{"compound": "an isolated pair of neutral Br and Te atoms", "system": "lowest electronic state found, the interaction energy over the bare nuclei's repulsion", "method": "scalar-relativistic r2SCAN", "remark": "not checked against measurements", "screening function (0.3 Å apart)": 0.123, "screening function (0.35 Å apart)": 0.0976, "screening function (0.4 Å apart)": 0.0780, "screening function (0.45 Å apart)": 0.0619, "screening function (0.5 Å apart)": 0.0501, "screening function (0.6 Å apart)": 0.0345}
{"compound": "an isolated pair of neutral Ti and Ga atoms", "system": "lowest electronic state found, the interaction energy over the bare nuclei's repulsion", "method": "scalar-relativistic r2SCAN", "remark": "not checked against measurements", "screening function (0.6 Å apart)": 0.0386, "screening function (0.7 Å apart)": 0.0262, "screening function (0.8 Å apart)": 0.0187}
{"compound": "lithium–cobalt neutral-atom pair in isolation", "system": "screened-to-unscreened ratio of the internuclear potential, for the lowest state found", "method": "scalar-relativistic r2SCAN", "remark": "not checked against measurements", "screening function (0.07 Å apart)": 0.603, "screening function (0.1 Å apart)": 0.506, "screening function (0.125 Å apart)": 0.444, "screening function (0.15 Å apart)": 0.391, "screening function (0.2 Å apart)": 0.304, "screening function (0.25 Å apart)": 0.235}
{"compound": "lanthanum–tantalum neutral-atom pair in isolation", "system": "screened-to-unscreened ratio of the internuclear potential, for the lowest state found", "method": "scalar-relativistic r2SCAN", "remark": "not checked against measurements", "screening function (0.4 Å apart)": 0.0578, "screening function (0.45 Å apart)": 0.0449, "screening function (0.5 Å apart)": 0.0356, "screening function (0.6 Å apart)": 0.0233, "screening function (0.7 Å apart)": 0.0155, "screening function (0.8 Å apart)": 0.0105}
{"compound": "calcium–osmium neutral-atom pair in isolation", "system": "screened-to-unscreened ratio of the internuclear potential, for the lowest state found", "method": "scalar-relativistic r2SCAN", "remark": "not checked against measurements", "screening function (0.7 Å apart)": 0.0206, "screening function (0.8 Å apart)": 0.0137, "screening function (0.9 Å apart)": 0.00918}
{"compound": "argon–titanium neutral-atom pair in isolation", "system": "screened-to-unscreened ratio of the internuclear potential, for the lowest state found", "method": "scalar-relativistic r2SCAN", "remark": "not checked against measurements; r2SCAN's free Ti atom has a configuration that isn't the lowest in CCSD(T)", "screening function (2.4 Å apart)": 0.000145, "screening function (2.6 Å apart)": 6.71e-05, "screening function (2.8 Å apart)": 3.01e-05, "screening function (3 Å apart)": 1.13e-05}
{"compound": "molybdenum–tin neutral-atom pair in isolation", "system": "screened-to-unscreened ratio of the internuclear potential, for the lowest state found", "method": "scalar-relativistic r2SCAN", "remark": "not checked against measurements", "screening function (0.35 Å apart)": 0.0962, "screening function (0.4 Å apart)": 0.0754, "screening function (0.45 Å apart)": 0.0606, "screening function (0.5 Å apart)": 0.0499, "screening function (0.6 Å apart)": 0.0345, "screening function (0.7 Å apart)": 0.0234}
{"compound": "titanium–selenium neutral-atom pair in isolation", "system": "screened-to-unscreened ratio of the internuclear potential, for the lowest state found", "method": "scalar-relativistic r2SCAN", "remark": "not checked against measurements; r2SCAN's free Ti atom has a configuration that isn't the lowest in CCSD(T)", "screening function (0.9 Å apart)": 0.0148, "screening function (1 Å apart)": 0.0105, "screening function (1.1 Å apart)": 0.00734, "screening function (1.2 Å apart)": 0.00510, "screening function (1.3 Å apart)": 0.00354, "screening function (1.4 Å apart)": 0.00235}
{"compound": "neon–rubidium neutral-atom pair in isolation", "system": "screened-to-unscreened ratio of the internuclear potential, for the lowest state found", "method": "scalar-relativistic r2SCAN", "remark": "not checked against measurements", "screening function (0.5 Å apart)": 0.0734, "screening function (0.6 Å apart)": 0.0518, "screening function (0.7 Å apart)": 0.0357, "screening function (0.8 Å apart)": 0.0245, "screening function (0.9 Å apart)": 0.0173, "screening function (1 Å apart)": 0.0127}
{"compound": "lanthanum–platinum neutral-atom pair in isolation", "system": "screened-to-unscreened ratio of the internuclear potential, for the lowest state found", "method": "scalar-relativistic r2SCAN", "remark": "not checked against measurements; r2SCAN's free La atom has a configuration that isn't the lowest in ωB97M-V; lacks spin-orbit coupling, which matters here", "screening function (1.2 Å apart)": 0.00231, "screening function (1.3 Å apart)": 0.00153, "screening function (1.4 Å apart)": 0.000981, "screening function (1.5 Å apart)": 0.000600, "screening function (1.6 Å apart)": 0.000333, "screening function (1.8 Å apart)": 1.09e-05}
{"compound": "zinc–selenium neutral-atom pair in isolation", "system": "screened-to-unscreened ratio of the internuclear potential, for the lowest state found", "method": "scalar-relativistic r2SCAN", "remark": "not checked against measurements", "screening function (0.25 Å apart)": 0.177, "screening function (0.3 Å apart)": 0.140, "screening function (0.35 Å apart)": 0.107, "screening function (0.4 Å apart)": 0.0843, "screening function (0.45 Å apart)": 0.0680, "screening function (0.5 Å apart)": 0.0551}
{"compound": "lithium–germanium neutral-atom pair in isolation", "system": "screened-to-unscreened ratio of the internuclear potential, for the lowest state found", "method": "scalar-relativistic r2SCAN", "remark": "not checked against measurements", "screening function (0.07 Å apart)": 0.589, "screening function (0.1 Å apart)": 0.492, "screening function (0.125 Å apart)": 0.429, "screening function (0.15 Å apart)": 0.374, "screening function (0.2 Å apart)": 0.285, "screening function (0.25 Å apart)": 0.219}
{"compound": "palladium–lanthanum neutral-atom pair in isolation", "system": "screened-to-unscreened ratio of the internuclear potential, for the lowest state found", "method": "scalar-relativistic r2SCAN", "remark": "not checked against measurements", "screening function (0.35 Å apart)": 0.0872, "screening function (0.4 Å apart)": 0.0693, "screening function (0.45 Å apart)": 0.0561, "screening function (0.5 Å apart)": 0.0459, "screening function (0.6 Å apart)": 0.0307, "screening function (0.7 Å apart)": 0.0207}
{"compound": "nickel–tantalum neutral-atom pair in isolation", "system": "screened-to-unscreened ratio of the internuclear potential, for the lowest state found", "method": "scalar-relativistic r2SCAN", "remark": "not checked against measurements", "screening function (0.35 Å apart)": 0.0869, "screening function (0.4 Å apart)": 0.0668, "screening function (0.45 Å apart)": 0.0523, "screening function (0.5 Å apart)": 0.0415, "screening function (0.6 Å apart)": 0.0266, "screening function (0.7 Å apart)": 0.0168}
{"compound": "an isolated pair of neutral K and Te atoms", "system": "lowest electronic state found, the interaction energy over the bare nuclei's repulsion", "method": "scalar-relativistic r2SCAN", "remark": "not checked against measurements", "screening function (0.25 Å apart)": 0.179, "screening function (0.3 Å apart)": 0.142, "screening function (0.35 Å apart)": 0.111, "screening function (0.4 Å apart)": 0.0896, "screening function (0.45 Å apart)": 0.0734, "screening function (0.5 Å apart)": 0.0612}
{"compound": "xenon–bismuth neutral-atom pair in isolation", "system": "screened-to-unscreened ratio of the internuclear potential, for the lowest state found", "method": "scalar-relativistic r2SCAN", "remark": "not checked against measurements; lacks spin-orbit coupling, which matters here", "screening function (3.25 Å apart)": 1.92e-05, "screening function (3.5 Å apart)": 8.86e-06, "screening function (3.75 Å apart)": 3.51e-06, "screening function (4 Å apart)": 8.78e-07}
{"compound": "an isolated pair of neutral C and Ne atoms", "system": "lowest electronic state found, the interaction energy over the bare nuclei's repulsion", "method": "scalar-relativistic r2SCAN", "remark": "not checked against measurements", "screening function (1.3 Å apart)": 0.00490, "screening function (1.4 Å apart)": 0.00362, "screening function (1.5 Å apart)": 0.00265, "screening function (1.6 Å apart)": 0.00191, "screening function (1.8 Å apart)": 0.000926, "screening function (2 Å apart)": 0.000391}
{"compound": "potassium–iridium neutral-atom pair in isolation", "system": "screened-to-unscreened ratio of the internuclear potential, for the lowest state found", "method": "scalar-relativistic r2SCAN", "remark": "not checked against measurements; lacks spin-orbit coupling, which matters here", "screening function (1 Å apart)": 0.00661, "screening function (1.1 Å apart)": 0.00454, "screening function (1.2 Å apart)": 0.00311, "screening function (1.3 Å apart)": 0.00209, "screening function (1.4 Å apart)": 0.00138, "screening function (1.5 Å apart)": 0.000872}
{"compound": "an isolated pair of neutral V and Ag atoms", "system": "lowest electronic state found, the interaction energy over the bare nuclei's repulsion", "method": "scalar-relativistic r2SCAN", "remark": "not checked against measurements; r2SCAN's free V atom has a configuration that isn't the lowest in CCSD(T)", "screening function (0.9 Å apart)": 0.0115, "screening function (1 Å apart)": 0.00802, "screening function (1.1 Å apart)": 0.00564, "screening function (1.2 Å apart)": 0.00398, "screening function (1.3 Å apart)": 0.00280, "screening function (1.4 Å apart)": 0.00194}
{"compound": "aluminum–arsenic neutral-atom pair in isolation", "system": "screened-to-unscreened ratio of the internuclear potential, for the lowest state found", "method": "scalar-relativistic r2SCAN", "remark": "not checked against measurements", "screening function (0.5 Å apart)": 0.0698, "screening function (0.6 Å apart)": 0.0486, "screening function (0.7 Å apart)": 0.0326, "screening function (0.8 Å apart)": 0.0221, "screening function (0.9 Å apart)": 0.0154, "screening function (1 Å apart)": 0.0111}
{"compound": "system of two uncharged Rb atoms in free space", "system": "screened-to-unscreened ratio of the internuclear potential, for the lowest state found", "method": "scalar-relativistic r2SCAN", "remark": "not checked against measurements", "screening function (0.7 Å apart)": 0.0245, "screening function (0.8 Å apart)": 0.0177, "screening function (0.9 Å apart)": 0.0133, "screening function (1 Å apart)": 0.0101, "screening function (1.1 Å apart)": 0.00777, "screening function (1.2 Å apart)": 0.00601}
{"compound": "nitrogen–yttrium neutral-atom pair in isolation", "system": "screened-to-unscreened ratio of the internuclear potential, for the lowest state found", "method": "scalar-relativistic r2SCAN", "remark": "not checked against measurements", "screening function (0.15 Å apart)": 0.347, "screening function (0.2 Å apart)": 0.270, "screening function (0.25 Å apart)": 0.218, "screening function (0.3 Å apart)": 0.174, "screening function (0.35 Å apart)": 0.138, "screening function (0.4 Å apart)": 0.111}
{"compound": "vanadium–bismuth neutral-atom pair in isolation", "system": "screened-to-unscreened ratio of the internuclear potential, for the lowest state found", "method": "scalar-relativistic r2SCAN", "remark": "not checked against measurements; r2SCAN's free V atom has a configuration that isn't the lowest in CCSD(T); lacks spin-orbit coupling, which matters here", "screening function (1.6 Å apart)": 0.000972, "screening function (1.8 Å apart)": 0.000415, "screening function (2 Å apart)": 0.000104, "screening function (2.2 Å apart)": -6.52e-05, "screening function (2.4 Å apart)": -0.000145}
{"compound": "an isolated pair of neutral Mo and Re atoms", "system": "lowest electronic state found, the interaction energy over the bare nuclei's repulsion", "method": "scalar-relativistic r2SCAN", "remark": "not checked against measurements; lacks spin-orbit coupling, which matters here", "screening function (1.8 Å apart)": -5.38e-05, "screening function (2 Å apart)": -0.000117}